Computed values

At the r2SCAN level, O on C's site with added H near the interface of SiO2 on the polar faces of 4H-SiC (4.2 Å into the 4H-SiC from interface 1, the Si face, (0001), of 4H-SiC against SiO2) (remark: one site in one model; the same calculation in HSE06 missed its lab check) shows a (+1/0) charge transition level above the VBM of 4H-SiC of 2.33 eV and a (0/-1) charge transition level above the VBM of 4H-SiC of 2.51 eV.